compound; case; theory; remark; work function of the uncoated surface [eV]
bare Ti(0001) surface; ordered monolayer of the thiol C10H5F17S (R-SH → RS* + ½ H2, R = 1H,1H,2H,2H-perfluorodecyl), 2.69 × 10¹⁴ molecules/cm², 1 per cell; rev-vdW-DF2; "not checked against measurements; r2SCAN+rVV10's magnetism here may be an artefact"; 4.56
bare Pt(111) surface; ordered monolayer of the thiol C7H8S (R-SH → RS* + ½ H2, R = benzyl), 3.75 × 10¹⁴ molecules/cm², 1 per cell; optB88-vdW on rev-vdW-DF2 geometries; "not checked against measurements; noisy by about 0.05 eV"; 6.00
bare Nb(110) surface; ordered monolayer of the phosphonic acid C6H7O3P (R-PO(OH)2 → RPO3H* + ½ H2, R = phenyl), 5.21 × 10¹⁴ molecules/cm², 2 per cell; r2SCAN+rVV10 on rev-vdW-DF2 geometries; not checked against measurements; 4.67
pristine NiAl(110); ordered monolayer of the thiol C11H25NS (R-SH → RS* + ½ H2, R = 11-aminoundecyl), 4.33 × 10¹⁴ molecules/cm², 1 per cell; optB88-vdW on rev-vdW-DF2 geometries; "not checked against measurements; noisy by about 0.05 eV"; 4.92
bare Ir(111) surface; ordered monolayer of the sulfonic acid C6H6O3S (R-SO3H → RSO3* + ½ H2, R = phenyl), 5.24 × 10¹⁴ molecules/cm², 2 per cell; rev-vdW-DF2; not checked against measurements; 5.78
bare Co(0001) surface; ordered monolayer of the carboxylic acid C11H5F17O2 (R-COOH → RCOO* + ½ H2, R = 1H,1H,2H,2H-perfluorodecyl), 3.81 × 10¹⁴ molecules/cm², 2 per cell; r2SCAN+rVV10 on rev-vdW-DF2 geometries; not checked against measurements; 5.12
bare Au(111) surface; ordered monolayer of the alcohol C12H26O (R-OH → RO* + ½ H2, R = dodecyl), 3.92 × 10¹⁴ molecules/cm², 2 per cell; optB88-vdW on rev-vdW-DF2 geometries; "not checked against measurements; noisy by about 0.05 eV; without the herringbone reconstruction"; 5.51
bare Rh(111) surface; ordered monolayer of the amine C8H19N (R-NH2 → RNH2*, R = octyl), 4.02 × 10¹⁴ molecules/cm², 1 per cell; optB88-vdW on rev-vdW-DF2 geometries; "not checked against measurements; noisy by about 0.05 eV"; 5.45
bare WC(0001), ending in W; ordered monolayer of the phosphonic acid C8H19O3P (R-PO(OH)2 → RPO3H* + ½ H2, R = octyl), 3.42 × 10¹⁴ molecules/cm², 1 per cell; optB88-vdW on rev-vdW-DF2 geometries; "not checked against measurements; noisy by about 0.05 eV"; 5.07
bare Cu(110) surface; ordered monolayer of the thiol C10H5F17S (R-SH → RS* + ½ H2, R = 1H,1H,2H,2H-perfluorodecyl), 3.72 × 10¹⁴ molecules/cm², 2 per cell; optB88-vdW on rev-vdW-DF2 geometries; "not checked against measurements; noisy by about 0.05 eV"; 4.76
bare Ta(110); ordered monolayer of the thiol C6HF5S (R-SH → RS* + ½ H2, R = pentafluorophenyl), 3.26 molecules per nm², 2 per cell; rev-vdW-DF2; not checked against measurements; 5.01
bare Ag(111); ordered monolayer of the phosphonic acid C11H25O3P (R-PO(OH)2 → RPO3H* + ½ H2, R = undecyl), 4.63 molecules per nm², 1 per cell; optB88-vdW on rev-vdW-DF2 geometries; "not checked against measurements; noisy by about 0.05 eV"; 4.80
bare Ru(0001) surface; ordered monolayer of C6H6O (R-OH → RO* + ½ H2, R = phenyl), 3.17 × 10¹⁴ molecules/cm², 1 per cell; r2SCAN+rVV10 on rev-vdW-DF2 geometries; not checked against measurements; 5.17
bare Al(111) surface; ordered monolayer of the carboxylic acid C12H24O2 (R-COOH → RCOO* + ½ H2, R = undecyl), 4.15 × 10¹⁴ molecules/cm², 2 per cell; r2SCAN+rVV10 on rev-vdW-DF2 geometries; not checked against measurements; 4.15
pristine RuO2(110); ordered monolayer of the alcohol C4H10O (R-OH → RO* + H*, R = butyl, H* on a surface anion), 3.4 × 10¹⁴ molecules/cm², 2 per cell; optB88-vdW on rev-vdW-DF2 geometries; "not checked against measurements; r2SCAN+rVV10's magnetism here may be an artefact; noisy by about 0.05 eV"; 5.76
bare RuAl(110); ordered monolayer of the sulfonic acid C6H6O3S (R-SO3H → RSO3* + ½ H2, R = phenyl), 3.19 molecules per nm², 2 per cell; r2SCAN+rVV10 on rev-vdW-DF2 geometries; "not checked against measurements; r2SCAN+rVV10's magnetism here may be an artefact"; 4.82